{"formula": "Si(001)-(2×1) with first-layer atoms of Ge and all other surface sites capped by H", "case": "reaction SiH2* → Si* + H2(g) (elimination from an adsorbed fragment; the group's H leaves with one of its own H atoms) bridging the two atoms of one dimer (Ge and Ge), in-plane supercell area 2.36 nm²", "xc": "HSE06-D3(BJ)//r²SCAN+rVV10", "remark": "not checked against measurements; a higher saddle may lie on the way", "Ea [eV]": 1.77, "barrier for the back reaction of the adsorbed products [eV]": 0.27}
{"formula": "alpha-cristobalite SiO₂ (101) surface bearing 4.9 F per square nanometre", "case": "ligand transfer F* + BCl3 → Cl* + BFCl2, which hands Cl to a top Si atom (originally bonded to 3 O and 1 F), 1.63 nm² slab cell", "xc": "RPBE//r²SCAN+rVV10", "remark": "r2SCAN+rVV10 missed its lab check on barriers", "activation energy Ea, referenced to the adsorbed state [eV]": 1.54, "energy of the TS referenced to the separated reactants [eV]": 1.77, "ETS − E_products(ads) [eV]": 1.60, "Ea,overall (largest rise from any state to a later one, incl. desorption) [eV]": 1.77}
{"formula": "otherwise H-passivated Si(001)-2×1 surface", "case": "reaction SiH2Cl* → SiH* + HCl(g) (elimination from an adsorbed fragment; the group's Cl leaves with one of its own H atoms) at the two atoms of one dimer (Si-SiH2Cl and Si-H), in-plane supercell area 2.36 nm²", "xc": "ωB97M-V//r²SCAN+rVV10 with a CCSD(T) cluster correction", "remark": "not checked against measurements", "activation barrier from the start of the path [eV]": 3.17, "barrier for the back reaction of the adsorbed products [eV]": 0.45}